DFT results

- Ba₂HFI₂ (P4̄m2, No. 115): vdW-DF2 (remark: doubtful) conduction-band effective mass 0.59 m_0
- ScNbS₄ (P2/c, No. 13): OFR2 conduction-band effective mass 1.13 m_0
- CaSn₂Te₃ (P3̄m1, No. 164): PBEsol conduction-band effective mass 0.15 m_0
- SrCaS₂ (R3̄m, No. 166): LDA conduction-band effective mass 0.38 m_0
- CsRbMg₂Sb₂ (P4mm, No. 99): PBEsol conduction-band effective mass 0.28 m_0
- Zn₄SSeTe₂ (I4̄2m, No. 121): LDA conduction-band effective mass 0.10 m_0
- Sr₃Ag₂Cd₂P₄ (P3̄m1, No. 164): r2SCAN conduction-band effective mass 0.19 m_0
- NaTlS₅ (Cm, No. 8): r2SCAN conduction-band effective mass 0.67 m_0
- Al₂SiGeTe₆ (Cm, No. 8): r2SCAN+rVV10 conduction-band effective mass 0.43 m_0
- PbZn3Hg2S5Se (Cm): r2SCAN-L conduction-band effective mass 0.20 m_0
- Sr5Bi2O2 (P4/mmm): mBEEF conduction-band effective mass 0.20 m_0
- Ag₂HfI₆ (R3̄, No. 148): PBEsol (remark: doubtful) conduction-band effective mass 0.78 m_0
- Sc₅AlN₆ (Cmmm, No. 65): mTASK conduction-band effective mass 0.29 m_0
- LiZn₂InO₄ (I4̄2m, No. 121): HSE06 conduction-band effective mass 0.30 m_0
- ZnSiN₂ (zinc silicon nitride) (R3m, No. 160): PBEsol+D3(BJ) conduction-band effective mass 0.23 m_0
- ScSbO₄ (P2/c, No. 13): LDA conduction-band effective mass 0.50 m_0
- CaSnTi₂O₆ (Amm2, No. 38): mBJ conduction-band effective mass 1.61 m_0
- BiSbAlS₄I (Cm, No. 8): v2-sregTM conduction-band effective mass 0.44 m_0
- CsMg₄PAs₂ (P4/mmm, No. 123): HISS (remark: doubtful) conduction-band effective mass 0.35 m_0
- PbGe2Si5 (I-42m): MN15-L conduction-band effective mass 0.24 m_0
- Pb₅SSe₂Te₂ (R3m, No. 160): HISS conduction-band effective mass 0.15 m_0
- Ca₄AsBiO (I4mm, No. 107): AM05 conduction-band effective mass 0.23 m_0
- Zn₃Zr₂TiN₆ (P31m, No. 157): MGGAC (remark: doubtful) conduction-band effective mass 1.60 m_0
- K₃Ag₃Sb₂ (R3̄m, No. 166): r2SCAN conduction-band effective mass 0.29 m_0